First-principles data

Zr4GeC2Bi [P-6m2] by r²SCAN → mean Bader charge (Zr) 1.64 e, mean Bader charge (Ge) -1.20 e, mean Bader charge (C) -2.21 e, mean Bader charge (Bi) -0.92 e
Yb2PdGe6 [Cmce] by r²SCAN → theoretical band gap with spin-orbit coupling 0.00 eV